DFT results

Formula & Case & Method & Remark & Shortest bond from adsorbate Mo to surface Mo [Å] & Shortest C-Mo distance (adsorbate C, surface Mo) [Å] & Shortest O-Mo distance (adsorbate O, surface Mo) [Å] & Shortest H-Mo distance (adsorbate H, surface Mo) [Å] & Length of the longest C-C bond within the adsorbed species [Å] & Longest intra-adsorbate Mo-O bond length [Å] \\
\hline
Mo(CH3C(O)CC(CH3)O)(acac)2 adsorbed on Mo(110) & acac: acetylacetonate & rev-vdW-DF2 & some starts fell apart, so it may be short-lived & 2.48 & 2.25 & 2.07 & 2.09 & 1.54 & 2.53 \\